Computed values

CuFeBr2I2 [P1] (-1% biaxial strain in the (001) plane) was studied in GGA-PBEsol, where its reciprocal of the direction-averaged inverse hole effective mass equals 1.122 mₑ, its largest local magnetic moment (spin contribution) equals 3.465 μB, its energy relative to the unstrained structure equals 0.194 meV atom⁻¹ and its mean in-plane stress (negative in compression) equals -0.106 GPa. monoclinic Ca<sub>2</sub>SiTe<sub>4</sub> [P2<sub>1</sub>/m] was studied in vdW-DF-C09, where its reciprocal of the direction-averaged inverse hole effective mass equals 0.403 mₑ. Within DFT-LDA, rhombohedral Sn<sub>2</sub>GeSe<sub>6</sub> [R-3] (remark: doubtful: the gap is so narrow that the bands may be inverted) is found to have a reciprocal of the direction-averaged inverse hole effective mass of 0.377 mₑ. monoclinic BiO<sub>2</sub> (bismuth tetroxide) [C2/c] (under biaxial strain of -1.5% in the (100) plane) was studied in optB88-vdW (remark: doubtful), where its reciprocal of the direction-averaged inverse hole effective mass equals 3.556 mₑ. Within GGA-PBEsol, YSc2Al2N5 [C2/m] (+1% biaxial strain in the (001) plane, other dimensions held) is found to have a reciprocal of the direction-averaged inverse hole effective mass of 0.462 mₑ, an energy relative to the unstrained structure of 3.219 meV atom⁻¹ and a mean in-plane stress (negative in compression) of 4.940 GPa. hexagonal RbScS<sub>2</sub> (rubidium scandium sulfide) [P6<sub>3</sub>/mmc] was studied in r2SCAN+D3(BJ)+SOC, where its reciprocal of the direction-averaged inverse hole effective mass equals 0.647 mₑ. delafossite CuInO2 [R-3m] (+3% shear strain between [1-100] and [11-20]) was studied in GGA-PBEsol (remark: doubtful), where its reciprocal of the direction-averaged inverse hole effective mass equals 2.382 mₑ. Within vdW-DF-cx, InGa5Te3Se3 [Cm] is found to have a reciprocal of the direction-averaged inverse hole effective mass of 0.389 mₑ. Within HSE, InAlO3 [R3c] is found to have a reciprocal of the direction-averaged inverse hole effective mass of 2.768 mₑ and a highest Γ-point phonon frequency of the simulation cell of 701.5 cm^-1. monoclinic PbGe<sub>2</sub>Br<sub>6</sub> [C2/m] was studied in r2SCAN+rVV10 (remark: doubtful), where its reciprocal of the direction-averaged inverse hole effective mass equals 1.073 mₑ. triclinic C<sub>14</sub>H<sub>12</sub>O<sub>8</sub>S<sub>4</sub> [P-1] (+3.6% uniaxial deformation along [100]) was studied in r²SCAN (remark: doubtful), where its reciprocal of the direction-averaged inverse hole effective mass equals 2.302 mₑ. Within MS2, cubic Cs<sub>2</sub>SiH<sub>6</sub> [Fm-3m] (+1% uniaxial deformation along [001]) (remark: doubtful) is found to have a reciprocal of the direction-averaged inverse hole effective mass of 2.106 mₑ. Within r2SCAN+D3(BJ)-ATM, monoclinic C<sub>10</sub>H<sub>4</sub>Cl<sub>2</sub>N<sub>4</sub>Te<sub>4</sub> [P2<sub>1</sub>/c] is found to have a reciprocal of the direction-averaged inverse hole effective mass of 1.149 mₑ. Within EV93, orthorhombic CsMg<sub>3</sub>CdAs<sub>3</sub> (cesium magnesium cadmium arsenide) [Pmm2] is found to have a reciprocal of the direction-averaged inverse hole effective mass of 0.486 mₑ. Within HSE, chalcopyrite silver aluminum disulfide (remark: doubtful) is found to have a reciprocal of the direction-averaged inverse hole effective mass of 1.195 mₑ. Within r2SCAN+D3(BJ), tetragonal AgCdPS<sub>4</sub> [I-4] is found to have a reciprocal of the direction-averaged inverse hole effective mass of 0.779 mₑ. Within GGA-PBEsol, trigonal GaBN<sub>2</sub> [P3m1] is found to have a reciprocal of the direction-averaged inverse hole effective mass of 0.710 mₑ, a VRH shear modulus G of 138.4 GPa, a Young's modulus (Voigt–Reuss–Hill average) of 349.6 GPa, a C11 of 400.4 GPa and a C12 of 163.2 GPa. Within r²SCAN, orthorhombic Mg<sub>3</sub>P<sub>2</sub>O<sub>8</sub> [Cmce] (under biaxial strain of +2% in the (001) plane) (remark: doubtful) is found to have a reciprocal of the direction-averaged inverse hole effective mass of 3.042 mₑ and an energy relative to the unstrained structure of 4.985 meV atom⁻¹. Within r2SCAN+rVV10, trigonal SnGeO<sub>3</sub> [P-31m] (remark: doubtful) is found to have a reciprocal of the direction-averaged inverse hole effective mass of 3.342 mₑ. HfZrPdS6 [P1] (-1% biaxial strain in the (010) plane) was studied in r2SCAN+D3(BJ) (remark: doubtful), where its reciprocal of the direction-averaged inverse hole effective mass equals 1.278 mₑ. Within r2SCAN+D3(BJ)-ATM+SOC, triclinic C<sub>12</sub>H<sub>10</sub>P<sub>2</sub>Te<sub>2</sub> [P1] is found to have a reciprocal of the direction-averaged inverse hole effective mass of 0.979 mₑ. monoclinic SbAlI<sub>6</sub> [C2/m] was studied in r2SCAN+rVV10 (remark: doubtful), where its reciprocal of the direction-averaged inverse hole effective mass equals 1.847 mₑ. Within r²SCAN, LiTlO [Pmmn] (remark: doubtful) is found to have a reciprocal of the direction-averaged inverse hole effective mass of 0.898 mₑ. rhombohedral MgCd<sub>2</sub>Hg<sub>2</sub>S<sub>5</sub> (magnesium cadmium mercury sulfide) [R3m] was studied in r²SCAN, where its reciprocal of the direction-averaged inverse hole effective mass equals 0.289 mₑ. Within r²SCAN, ilmenite-type zinc metagermanate (+0.75% [0001]/[1-100] shear strain) (remark: doubtful) is found to have a reciprocal of the direction-averaged inverse hole effective mass of 2.142 mₑ. Ag3AsO3 [R3c] (-0.75% biaxial strain in the (0001) plane) was studied in DFT-LDA, where its reciprocal of the direction-averaged inverse hole effective mass equals 1.179 mₑ, its energy relative to the unstrained structure equals 0.539 meV atom⁻¹ and its mean in-plane stress (negative in compression) equals -0.893 GPa. Within BEEF-vdW, monoclinic C<sub>6</sub>H<sub>8</sub>Cl<sub>2</sub>N<sub>2</sub>Pd [P2/c] (+2% (010) biaxial strain, out-of-plane dimension fixed) is found to have a reciprocal of the direction-averaged inverse hole effective mass of 1.286 mₑ. monoclinic TiSi<sub>3</sub>O<sub>8</sub> [P2/m] was studied in optB86b-vdW, where its reciprocal of the direction-averaged inverse hole effective mass equals 1.595 mₑ. Within PBEsol+D3, monoclinic C<sub>6</sub>N<sub>6</sub>O<sub>3</sub> [P2<sub>1</sub>] (+2.25% (001) biaxial strain, out-of-plane dimension fixed) (remark: doubtful) is found to have a reciprocal of the direction-averaged inverse hole effective mass of 6.401 mₑ. PtC2O4 [P21/c] was studied in DFT-LDA, where its reciprocal of the direction-averaged inverse hole effective mass equals 1.553 mₑ. AgGaTe2 [I-42d] (+1% uniaxial strain along [110]) was studied in r²SCAN, where its reciprocal of the direction-averaged inverse hole effective mass equals 0.167 mₑ, its energy relative to the unstrained structure equals 0.438 meV atom⁻¹ and its uniaxial normal stress (compression negative) equals 0.476 GPa. trigonal InAlPAs [P3m1] was studied in DFT-LDA, where its reciprocal of the direction-averaged inverse hole effective mass equals 0.173 mₑ, its VRH shear modulus G equals 35.93 GPa, its Young's modulus (Voigt–Reuss–Hill average) equals 92.33 GPa, its C11 equals 122.2 GPa and its C12 equals 49.89 GPa.